Simulation summary

compound, space group, system, theory, remark, average electron effective mass [m_0], observed
SnPbO2, Cmc21, +1.5% biaxial strain in the (001) plane, rev-vdW-DF2, -, 0.29, -
Zn4S3Se, P3m1, -2% uniaxial strain along [11-20], DFT-PBEsol, -, 0.15, -
cubic BaTiO3, Pm-3m, at 6 GPa, DFT-PBE, doubtful: the differences between the cells may be largely numerical noise or rounding, 0.58, BaTiO3 (P4mm): electron mass = 6.5 m_e (n-type)
trigonal Al6PAs5, P3m1, -, DFT (LDA), -, 0.31, -
orthorhombic CSiO4, C2221, -, DFT-PBE, -, 0.57, -
α-PbO2-type SnO2, Pbcn, at 6 GPa, DFT-r2SCAN, -, 0.22, SnO2 (P42/mnm) at ambient pressure: electron mass = 0.3 m_e (density-of-states)
Li2H2OSe, Pm, -, DFT (LDA), -, 0.32, -
rhombohedral Li2Co3NbO8, R-3m, -, DFT-PBE, -, 1.38, -